The nearest metal to an H on metal at an O vacancy holding two H (charge +2) in amorphous In-Ga-Zn-O (In:Ga:Zn = 1:4:1) was studied in HSE06 ΔSCF on r²SCAN geometries (remark: not checked against measurements; a learned potential made the glass; some sites include a lasting rearrangement of the glass), where its scatter (1σ) of the core-level Ga 2p binding-energy shift (over 7 sites where that is Ga) equals 0.29 eV. Within r²SCAN ΔSCF, the nearest metal to an H on metal at an O vacancy holding one H (charge -1; with two electrons trapped on metals) in amorphous Ga-Zn oxide (Ga:Zn = 1:5) (remark: not checked against measurements; a learned potential made the glass; some sites may ionize in a larger cell; most sites are probably less stable than at charge +1) is found to have a scatter (1σ) of the core-level Ga 2p binding-energy shift (over 4 sites where that is Ga) of 0.37 eV. Within r²SCAN ΔSCF, the nearest metal to an H on metal at an O vacancy holding one H (charge -1; with two electrons trapped on metals) in a-GaZnO (Ga:Zn = 1:2) (remark: not checked against measurements; a learned potential made the glass; some sites may ionize in a larger cell; some sites include a lasting rearrangement of the glass; most sites are probably less stable than at charge +1) is found to have a scatter (1σ) of the core-level Ga 2p binding-energy shift (over 10 sites where that is Ga) of 0.37 eV and a scatter (1σ) of the core-level Zn 2p binding-energy shift (over 13 sites where that is Zn) of 0.18 eV.